[HSE06] O vacancy in the vicinity of the a-SiO2/a-La2O3 interface, 6.1 Å from interface 1 on the amorphous La2O3 side (remark: one site in one model; the glass itself may hold the carrier; includes a wider rearrangement of the stack; this method missed its lab check): trap energy ET − EV for the +1/0 transition, with respect to the a-La2O3 valence band = 3.94 eV, trap energy ET − EV for the +1/-1 transition, with respect to the a-La2O3 valence band = 3.94 eV, trap energy ET − EV for the 0/-1 transition, with respect to the a-La2O3 valence band = 3.94 eV